NiAl (Pm-3m), surface step with line direction [1-11] on the (110) plane, 1 ML high, unreconstructed by LDA on rescaled PBEsol geometries (remark: not checked against measurements; fitted to a few narrow terraces) => step-step repulsion strength A (energy per length A/w² at step spacing w) 357 meV Å